Q: What does PBE give for a rhombohedral PdNi(101̄1) slab (R3̄m) (9.3 Å thick film)?
A: The mean distance to the nearest neighbour is 2.499 Å, the distance between the film's outermost nuclei is 8.641 Å and the shortest distance between two atoms is 2.408 Å.

Q: What does r²SCAN give for an orthorhombic Sr₂PdO₃(0 1 0) slab (Immm) (7.9 Å thick film)?
A: The mean distance to the nearest neighbour is 2.169 Å, the distance between the film's outermost nuclei is 6.324 Å and the shortest distance between two atoms is 1.973 Å.